Simulation summary

## gas-phase abstraction Rh(cod)Cp + Br → Rh(cyclo[CH2CH2CHCHCH2CHCHCH])Cp + HBr, cod: 1,5-cyclooctadiene
r2SCAN-D4 on a saddle from the learned potential OrbMol-v2 results
remark: not checked against measurements; DFT didn't confirm this saddle
saddle-point electronic energy relative to the reactant asymptote on the doublet potential energy surface: -58.1 kJ/mol

## the gas-phase ligand exchange HfI4 + Zn(C2H5)2 → Hf(C2H5)I3 + Zn(C2H5)I
PW6B95-D3(BJ) on a saddle from the learned potential OrbMol-v2 results
remark: not checked against measurements; DFT didn't confirm this saddle
singlet TS electronic energy with respect to the isolated reactants: -51.2 kJ/mol

## homogeneous gas reaction in which Ti(CH₃)Cl₃ and Al(C₂H₅)₃ swap ligands to yield Ti(C₂H₅)(CH₃)Cl₂ and Al(C₂H₅)₂Cl
PBE0-D3(BJ) on a saddle from the learned potential OrbMol-v2 results
remark: not checked against measurements; DFT didn't confirm this saddle
zero-point-exclusive TS energy relative to the reactants at infinite separation (S = 0 path, elementary step 2 of 2): -24.9 kJ/mol

## abstraction reaction W(CH₃)₆ + Cl → W(CH₂)(CH₃)₅ + HCl in the gas phase
PW6B95-D3(BJ) on a saddle from the learned potential OrbMol-v2 results
remark: not checked against measurements; DFT didn't confirm this saddle
saddle-point electronic energy relative to the reactant asymptote on the doublet potential energy surface: -35.5 kJ/mol

## gas-phase ligand exchange Nb((CH3)3CN)(N(CH3)2)3 + SiH(CH3)3 → NbH((CH3)3CN)(N(CH3)2)2 + Si(CH3)3(N(CH3)2)
PW6B95-D3(BJ) on a saddle from the learned potential OrbMol-v2 results
remark: not checked against measurements; DFT didn't confirm this saddle
singlet TS electronic energy with respect to the isolated reactants: 26.1 kJ/mol

## vapor-phase SiHCl insertion into a bond of TiI₄ producing Ti(SiHClI)I₃
ωB97M-V on a saddle from the learned potential OrbMol-v2 results
remark: not checked against measurements; DFT didn't confirm this saddle
zero-point-exclusive TS energy relative to the reactants at infinite separation (S = 0 path, elementary step 2 of 2): -133.0 kJ/mol

## gas-phase ligand exchange TiCpCl3 + AlH3 → TiHCl3 + AlH2Cp
r2SCAN-D4 on a saddle from the learned potential OrbMol-v2 results
remark: not checked against measurements; DFT didn't confirm this saddle
zero-point-exclusive TS energy relative to the reactants at infinite separation (S = 0 path, elementary step 2 of 2): -11.8 kJ/mol

## the gas-phase oxidative addition Ir(EtCp)(CO) + Si2H6 → Ir(EtCp)(SiH3)2(CO)
r2SCAN-D4 on a saddle from the learned potential OrbMol-v2 results
remark: not checked against measurements; DFT didn't confirm this saddle; strong spin-orbit coupling is left out
E(TS) − E(separated reactants), triplet path: -29.1 kJ/mol

## gas-phase insertion Ru(CH3)Cp(CO)2 + SiCl2 → Ru(SiCl2CH3)Cp(CO)2
ωB97M-V on a saddle from the learned potential OrbMol-v2 results
remark: not checked against measurements; DFT didn't confirm this saddle
singlet TS electronic energy with respect to the isolated reactants: 77.8 kJ/mol

## abstraction reaction Al(CH₃)₃ + F → Al(CH₂)(CH₃)₂ + HF in the gas phase
ωB97M-V on a saddle from the learned potential OrbMol-v2 results
remark: not checked against measurements; DFT didn't confirm this saddle
saddle-point electronic energy relative to the reactant asymptote on the doublet potential energy surface: -176.8 kJ/mol

## homogeneous gas reaction in which VCl₄ and Zn(C₂H₅)₂ swap ligands to yield V(C₂H₅)Cl₃ and Zn(C₂H₅)Cl
PW6B95-D3(BJ) on a saddle from the learned potential OrbMol-v2 results
remark: not checked against measurements; DFT didn't confirm this saddle
saddle-point electronic energy relative to the reactant asymptote on the doublet potential energy surface: -21.0 kJ/mol

## gas-phase oxidative addition Ir(C2H4)Cp + N2H4 → Ir(C2H4)(NH2)2Cp
PBE0-D3(BJ) on a saddle from the learned potential OrbMol-v2 results
remark: not checked against measurements; DFT didn't confirm this saddle
singlet TS electronic energy with respect to the isolated reactants: 47.9 kJ/mol

## homogeneous gas reaction in which GaF₃ and SnCl₄ swap ligands to yield GaClF₂ and SnCl₃F
r2SCAN-D4 on a saddle from the learned potential OrbMol-v2 results
remark: not checked against measurements; DFT didn't confirm this saddle
zero-point-exclusive TS energy relative to the reactants at infinite separation (S = 0 path, elementary step 2 of 2): -84.5 kJ/mol

## homogeneous gas reaction in which IrH₃F₃ and SiH₄ swap ligands to yield IrH₄F₂ and SiH₃F
PBE0-D3(BJ) on a saddle from the learned potential OrbMol-v2 results
remark: not checked against measurements; DFT didn't confirm this saddle; a species has a lower, rearranged form; strong spin-orbit coupling is left out; a species is a high-lying quartet, not what would really form
transition-state electronic energy relative to the separated reactants (quartet path, step 2 of 2): -29.4 kJ/mol

## protolytic elimination of HCl from PtCl₂(CO)₂ + PH₃ to form Pt(PH₂)Cl(CO)₂ in the gas phase
PBE0-D3(BJ) on a saddle from the learned potential OrbMol-v2 results
remark: not checked against measurements; DFT didn't confirm this saddle
zero-point-exclusive TS energy relative to the reactants at infinite separation (S = 0 path, elementary step 1 of 2): 5.7 kJ/mol
zero-point-exclusive TS energy relative to the reactants at infinite separation (S = 0 path, elementary step 2 of 2): 54.1 kJ/mol

## gas-phase oxidative-addition pathway from Pt(CH₃)₂ + PH₃ to PtH(CH₃)₂(PH₂)
r2SCAN-D4 on a saddle from the learned potential OrbMol-v2 results
remark: not checked against measurements; DFT didn't confirm this saddle; strong spin-orbit coupling is left out
zero-point-exclusive TS energy relative to the reactants at infinite separation (S = 0 path, elementary step 2 of 2): -30.6 kJ/mol

## gas-phase oxidative addition Rh(MeCp) + SiHCl3 → RhH(SiCl3)(MeCp)
r2SCAN-D4 on a saddle from the learned potential OrbMol-v2 results
remark: not checked against measurements; DFT didn't confirm this saddle
triplet-path energy of transition state 2 of 2 relative to the isolated reactants (electronic, no ZPE): -182.8 kJ/mol

## gas-phase oxygen transfer Cu(hfac) + N2O → CuO(hfac) + N2, hfac: hexafluoroacetylacetonate
r2SCAN-D4 on a saddle from the learned potential OrbMol-v2 results
remark: not checked against measurements; DFT didn't confirm this saddle; a far lower saddle may exist
triplet-path energy of transition state 1 of 2 relative to the isolated reactants (electronic, no ZPE): 95.8 kJ/mol

## protolytic elimination of CH₄ from Pt(CH₃)F(CO)₂ + HF to form PtF₂(CO)₂ in the gas phase
ωB97M-V on a saddle from the learned potential OrbMol-v2 results
remark: not checked against measurements; DFT didn't confirm this saddle
singlet TS electronic energy with respect to the isolated reactants: 180.1 kJ/mol